compound & symmetry & case & theory & lowest optical phonon at the zone centre (negative if imaginary) [cm⁻¹] \\
\hline
Zr3Ir6Fe2Co & C2/m & - & DFT-PBEsol & 82.98 \\
PH$_4$Br & P4/nmm & +3% shear strain between [100] and [001] & MACE-MPA-0+D3(BJ) (machine-learned potential) & 69.93 \\